Computed values

We ran HSE06 hybrid DFT on the (Nb_Sn–Zn_Sn) defect complex in rutile SnO2 (P42/mnm) (charge 0, spin 1/2, about Cs symmetry, nucleus: Sn with 6 O at 2.01 to 2.14 Å, 2.14 Å from the atom with the most spin) (remark: the isotropic part lacks core polarization) and found that its smallest-magnitude principal value of the ¹¹⁹Sn hyperfine tensor is 133 MHz, its ¹¹⁹Sn HFC tensor principal value (second largest in magnitude) is 136 MHz and its A(¹¹⁹Sn) principal value (largest in magnitude) is 151 MHz.